First-principles data

When the band of the Si-O stretch of O bonded to Hf and Si (mixed with the Hf-O stretch of O bonded to Hf and Si; motion of the slab's own bonds; one mode per cell) at the reacting site after the step O-Hf(C5H5)(NMe2)2* → O-HfH(C5H5)(NMe2)* + MeN=CH2 (earlier: HfCp(NMe2)3 binds at O-H and loses NMe2 as HNMe2) on α-cristobalite SiO2(101) with 4.9 single silanols per nm² (1.6 nm² cell) is calculated with DFT-PBEsol (remark: not checked against measurements; the product may have lower forms; rough, from few k-points), the infrared band strength per cell, summed over the two in-plane axes is 150 km/mol.
We ran DFT-HSE06 on Ta on the Hf site in orthorhombic ordered Hf<sub>0.5</sub>Zr<sub>0.5</sub>O<sub>2</sub> (Cmmm) (remark: a further charge may be stable; this method missed its lab check) and found that its highest stable defect charge state is 1 e.
We ran RPBE at r2SCAN's lattice on a C–Ga defect pair (C<sub>Si</sub>–Ga<sub>Si</sub>) in Si (-1 charge state, C_3v configuration) and found that its mean C–Si distance over 3 neighbors of the defect C atom in a 64-site cell with one k-point is 1.979 Å.
We ran PBEsol + Landauer transport on interstitial oxygen at the asymmetric Σ27 grain boundary (1 -4 1)/(-11 -4 5) in body-centred cubic molybdenum (35.4° misorientation) (site 8 of 87, sorted from most to least stable with an ML potential, 0.79 solute atoms nm⁻²) (remark: the same calculation in r2SCAN missed its lab check on pure metals' clean boundaries) and found that its added area-specific resistance vs. the undoped boundary is 0.037 fΩ m², its RA product is 0.945 fΩ m², its electron reflection coefficient R (mean), (1 -4 1) side incidence is 54.7 %, its electron reflection coefficient R (mean), (-11 -4 5) side incidence is 54.0 % and its Landauer conductance divided by cross-sectional area is 0.5750 ×10¹⁵ S/m².
We ran LAK on r2SCAN geometries on an O atom (bonded to 2 In and 1 Zn; 1.98 Å from the defect) at an O vacancy holding two H (charge +2; as one H on metal and a hydroxyl; the missing O was bonded to 4 In; nearest metals In at 2.3 Å, In at 2.3 Å, In at 2.3 Å, In at 2.6 Å and Ga at 3.6 Å) in low-density non-crystalline InGaZnO<sub>4</sub> (mass density 5.53 g/cm³) (remark: such values missed their lab check; a learned potential made the glass) and found that its nuclear quadrupole coupling constant C_Q of ¹⁷O is -4.96 MHz.
When the reaction Al(OCH3)* + 2 F* → Al vacancy + AlF2(OCH3)(g) at a top Al atom (originally bonded to 4 F and 2 O) on AlOF in amorphous form (rebuilt surface, 1.39 nm² simulation cell) is calculated with rev-vdW-DF2//r2SCAN+rVV10 (remark: not checked against measurements; one site of one small amorphous model), the E<sub>des</sub> of the etch product is 5.07 eV.
When gaseous PtHMe3⁺ (doublet, cation of: hydridotrimethylplatinum) is calculated with ωB97X-D3(BJ), the zero-point vibrational energy is 3.133 eV.
We ran transition-state theory on r2SCAN+rVV10 (no better than guessing on published processes) on the initial uptake of HfCl4 after the inhibitor aniline (100 Pa; a full layer wherever it stays) on Cu2O(100) with 5.6 bridging OH per nm² (a model of copper's native oxide) versus amorphous SiO2 with 4.1 OH per nm² (precursor at 10 Pa) (remark: this method missed its lab check on sticking probabilities; first steps on ideal surfaces, not a film's selectivity; one patch of a glass that a learned potential made; the limits are for a further step that takes 1 s or no time; the slab has a lower form; this approach missed its lab check on selectivity) and found that its lower limit of the base-10 logarithm of the rate of uptake on oxidised Cu relative to that on SiO<sub>2</sub> at 150 °C is -20.1, its lower limit of the base-10 logarithm of the rate of uptake on oxidised Cu relative to that on SiO<sub>2</sub> at 250 °C is -17.0, its lower limit of the base-10 logarithm of the rate of uptake on oxidised Cu relative to that on SiO<sub>2</sub> at 350 °C is -14.9, its upper limit of log10 of the uptake rate on oxidised Cu over that on SiO<sub>2</sub> at 150 °C is -15.4, its upper limit of log10 of the uptake rate on oxidised Cu over that on SiO<sub>2</sub> at 250 °C is -13.2 and its upper limit of log10 of the uptake rate on oxidised Cu over that on SiO<sub>2</sub> at 350 °C is -11.7.
When an In atom (bonded to 5 O at 2.07 to 2.32 Å) (the lower in coupling of 2 such) in amorphous form of In<sub>2</sub>O<sub>3</sub> (melt-quench model no. 2, without defects) is calculated with r2SCAN with semicore states (remark: such values missed their lab check, which had only other elements; a learned potential made the glass), the ¹¹⁵In C_Q is -234 MHz.
We ran r2SCAN+rVV10 on an isolated slab with 4 metal-atom layers built from bulk Fm-3m ZrO<sub>2</sub> in the (100) orientation (bare surfaces) (remark: this method missed its lab check; the film left that phase as it relaxed, and what it became depends on the search) and found that its expansion (+) or contraction (−) of the 1–2 cation layer spacing relative to bulk (numbering starts at the outermost layer, both faces averaged) is 4.4 % and its expansion (+) or contraction (−) of the 2–3 cation layer spacing relative to bulk (numbering starts at the outermost layer, both faces averaged) is 4.0 %.
We ran ωB97X-D3(BJ) on the vapor-phase conversion of RuOF<sub>4</sub> and SiCl<sub>3</sub> into RuOF<sub>3</sub> and SiCl<sub>3</sub>F by an abstraction mechanism and found that its entropy of reaction at 298 K and 1 bar is 24.5 J/(mol K) and its zero-point vibrational energy contribution to the heat of reaction is -1.8 kJ mol⁻¹.
When gaseous OsH4 (name: osmium tetrahydride) is calculated with binary-encounter-Bethe (BEB) theory on Hartree-Fock orbitals with an ωB97M-V threshold (remark: not checked against measurements; Hartree-Fock's electronic state may differ from DFT's), the total electron-impact ionization cross section at 70 eV is 8.18 Å², the total electron-impact ionization cross section at 100 eV is 7.82 Å², the total electron-impact ionization cross section at 200 eV is 6.12 Å², the total electron-impact ionization cross section at 500 eV is 3.57 Å² and the total electron-impact ionization cross section at 1000 eV is 2.16 Å².